r2SCAN meta-GGA run on RaHf(BO3)2 in R-3c, rhombohedral finished: electron DOS effective mass = 1.2 m₀, effective DOS Nc (T = 300 K) = 3.2e+19 cm^-3, energy separation to the next conduction band = 0.00 eV, hole effective mass mh* = 2.0 m₀, hole DOS effective mass = 2.3 m₀, effective valence band density of states (300 K) = 8.9e+19 cm^-3
r2SCAN meta-GGA run on RbTiNbO5 in Pnma, orthorhombic finished: calculated energy band gap = 3.29 eV
r2SCAN+rVV10 run on Rb2OsBr2Cl4 in Fmmm finished: electron effective mass m* = 7.20 m₀
r2SCAN+U run on Ba2CuSn2F14 in C2/c finished: minimum Cu–F interatomic distance = 1.82 Å, minimum Sn–F interatomic distance = 1.93 Å, minimum Ba–F interatomic distance = 2.57 Å
r2SCAN meta-GGA run on Mg8ZnGa2 in C2/m, monoclinic finished: calculated energy band gap = 0.00 eV
r2SCAN meta-GGA run on BaCu2Sn2 in P4/nmm, tetragonal finished: λ at the reflectance dip = 520 nm, dip reflectance = 37 %
r2SCAN meta-GGA run on Y2CS in R-3m finished: rigidity modulus = 80.5 GPa, tensile modulus = 194 GPa, Poisson's ratio (μ) = 0.21, calculated density = 4.83 g/cm3, hydrostatic bulk modulus = 110 GPa, universal elastic anisotropy (AU) = 0.10
r2SCAN meta-GGA run on Y5Ag in C2/m, monoclinic finished: ⟨V_Bader⟩(Y) = 28.3 Å^3, ⟨V_Bader⟩(Ag) = 35.7 Å^3
r2SCAN+rVV10 run on C12H22N4O10 in P-1, triclinic finished: valence-band separation Ev1 − Ev2 = 0.15 eV
r2SCAN meta-GGA run on RbCoZrS3 in P21/m, monoclinic finished: ⟨V_Bader⟩(Rb) = 26.9 Å^3, ⟨V_Bader⟩(Co) = 12.5 Å^3, ⟨V_Bader⟩(Zr) = 12.6 Å^3, ⟨V_Bader⟩(S) = 28.5 Å^3
r2SCAN+rVV10 run on Sr2Ge2Bi in P4/mbm finished: number of electrons in occupied 6p states per Bi atom = 3.6, centre of gravity of the occupied Bi 6p states with respect to the Fermi energy = -2.52 eV
r2SCAN meta-GGA run on RbGaSiO4 in P31c, trigonal finished: mean Bader charge on rubidium atoms = 0.88 e, mean Bader charge on gallium atoms = 2.02 e, mean Bader charge on silicon atoms = 3.33 e, mean Bader charge on oxygen atoms = -1.56 e